DFT results

| Crystal | System | Functional | Remark | Mean abs(C_Q) of ¹¹⁵In over 7 sites where the atom is In [MHz] | Lowest absolute value of C_Q(¹¹⁵In) across 7 sites occupied by indium [MHz] | Highest absolute value of C_Q(¹¹⁵In) across 7 sites occupied by indium [MHz] | Site-to-site variation in the absolute ¹¹⁵In quadrupole coupling constant C_Q (1σ, 7 indium sites) [MHz] | Mean abs(C_Q) of ¹¹⁵In over 3 sites coordinated by 4 O and 1 H [MHz] | Mean abs(C_Q) of ¹¹⁵In over 4 sites coordinated by 5 O and 1 H [MHz] |
|---|---|---|---|---|---|---|---|---|---|
| amorphous In-Ga mixed oxide with a molar In-to-Ga ratio of 2:1 | nearest metal to an H on metal at an O vacancy holding two H (charge 0) | DFT-r2SCAN | such values missed their lab check, which had only other elements; a learned potential made the glass; some sites aren't minima in HSE06; some sites include a lasting rearrangement of the glass | 191 | 111 | 422 | 107 | 244 | 151 |